Q: What does r2SCAN give for LiCdRuF6 (space group P-31c)?
A: The E_VBM − E_VBM(opposite spin) is 0.40 eV and the spin splitting between the conduction band edges is 1.20 eV.

Task: estimate the r²SCAN+U result for Li4Cu3Cr3Te2O16 (space group P1, no. 1).
Answer: E_VBM − E_VBM(opposite spin) 0.07 eV and spin splitting between the conduction band edges 1.04 eV

Q: What does r²SCAN+rVV10 give for Fr2PaBr6 (space group Fm-3m, no. 225)?
A: The E_VBM − E_VBM(opposite spin) is 2.41 eV and the spin splitting between the conduction band edges is 0.49 eV.

Task: estimate the r²SCAN+rVV10 result for C12H14CoN4O6S2 (space group P21/c).
Answer: E_VBM − E_VBM(opposite spin) 0.59 eV and spin splitting between the conduction band edges 0.35 eV

Q: What does r²SCAN+U give for RbCeZn2Br8 (space group R-3, no. 148)?
A: The E_VBM − E_VBM(opposite spin) is 0.27 eV and the spin splitting between the conduction band edges is 0.85 eV.

Task: estimate the r2SCAN result for Ce2HTe2F (space group P-6m2).
Answer: E_VBM − E_VBM(opposite spin) 1.04 eV and spin splitting between the conduction band edges 0.34 eV

Q: What does r2SCAN give for CrPSe (space group P213)?
A: The E_VBM − E_VBM(opposite spin) is 0.17 eV and the spin splitting between the conduction band edges is 0.18 eV.

Task: estimate the r²SCAN+U result for CaFeV(P2O7)2 (space group P1).
Answer: E_VBM − E_VBM(opposite spin) 0.80 eV and spin splitting between the conduction band edges 0.81 eV